Calculations on RaSnCl₃F₃ in No. 1 with GGA-PBEsol yield an E_f of -2.32 eV per atom.
With PET-OMat-S (machine-learned potential), we obtain for Cs₂LaBiS₄ in No. 10 an E_f of -1.34 eV per atom.
With r²SCAN, we obtain for Ga3BN2P2 in P-4m2 an E_f of -0.40 eV per atom.
Calculations on ordered Ga₁.₅Al₀.₅P₀.₅As₀.₅Bi in No. 25 with r²SCAN yield an E_f of -0.19 eV per atom.